Computed values

Crystal & Symmetry & Case & Method & Result \\
\hline
As3 B2 Ga1 & P3m1, trigonal & on the lattice of AlB2As3 & SevenNet-l3i5 (machine-learned potential) & shear modulus (Hill average) 40.72 GPa; Young's modulus (Hill average) 103.6 GPa; elastic constant C11 120.1 GPa; elastic constant C12 32.90 GPa; elastic constant C13 53.45 GPa; elastic constant C33 183.4 GPa \\
B1 Ga2 P3 & Imm2, orthorhombic & - & PET-MAD-S 1.6 (machine-learned potential) & shear modulus (Hill average) 71.73 GPa; Young's modulus (Hill average) 173.6 GPa; Poisson's ratio (Hill average) 0.210; Vickers hardness (empirical estimate) 10.83 GPa; longitudinal speed of sound in a polycrystal 7.020 km/s; transverse speed of sound in a polycrystal 4.254 km/s \\